r2SCAN gives a neutral In interstitial in La4InTe3 [I4/mmm] (32-atom cell) a density of states within about 0.4 eV of the Fermi level of 0.492 states/eV per atom. r2SCAN predicts that Sr3Cu2Zn2As4 [P-3m1] has a density of states within about 0.4 eV of the Fermi level of 0.045 states/eV per atom. rVV10 gives Zr20AlSn11 [Amm2] a density of states within about 0.4 eV of the Fermi level of 0.654 states/eV per atom. HSE06 gives Zr2PdCu3In2 [P-4m2] a density of states within about 0.4 eV of the Fermi level of 0.216 states/eV per atom. r2SCAN+D3(BJ) predicts that Zn substituting for In (11-fold site) in Cu2In3 [P-3m1] (1 in 18) has a density of states within about 0.4 eV of the Fermi level of 0.320 states/eV per atom. HISS predicts that In substituting for Ge in TiMoSiGe [Pmm2] (1 in 8) has a density of states within about 0.4 eV of the Fermi level of 0.412 states/eV per atom. PBEsol predicts that Ti2NbPd [P4/mmm] has a density of states within about 0.4 eV of the Fermi level of 0.970 states/eV per atom. LDA predicts that a substitutional Se impurity at the P site (Se_{P}) in rock-salt NpP (25% Se) has a density of states within about 0.4 eV of the Fermi level of 3.097 states/eV per atom, a spin polarisation near the Fermi level of 79.10 %, a net spin moment of the cell of 13.95 μB and a largest spin moment on one atom of 3.357 μB. r2SCAN gives a neutral vacancy on the Sn sublattice (V_{Sn}) in Pt9Sn2Bi [P4/mmm] (24-atom cell) a density of states within about 0.4 eV of the Fermi level of 0.522 states/eV per atom. OFR2 gives TaFePt2 [P4/mmm] a density of states within about 0.4 eV of the Fermi level of 0.551 states/eV per atom, a spin polarisation near the Fermi level of -28.20 % and a largest spin moment on one atom of 1.502 μB. PBEsol predicts that ScIr3B2 [P6/mmm] (remark: doubtful: the cell's symmetry or starting geometry may have kept it from a lower structure) has a density of states within about 0.4 eV of the Fermi level of 0.401 states/eV per atom. LDA (VWN) gives MgIn3Ga2O8 [Imm2] a density of states within about 0.4 eV of the Fermi level of 0.094 states/eV per atom. optB88-vdW predicts that V6AlSn [Pm-3] (remark: doubtful: the average over energy may be far from the value at the Fermi level itself, and can even change the other way) has a density of states within about 0.4 eV of the Fermi level of 1.448 states/eV per atom. MS-B86bl gives ZrCoNiZn [F-43m] a density of states within about 0.4 eV of the Fermi level of 0.719 states/eV per atom. OFR2 predicts that Sr2PdZnAl6 [R-3] has a density of states within about 0.4 eV of the Fermi level of 0.283 states/eV per atom. mBEEF gives BaFeRhP2 [I-4m2] a density of states within about 0.4 eV of the Fermi level of 0.389 states/eV per atom.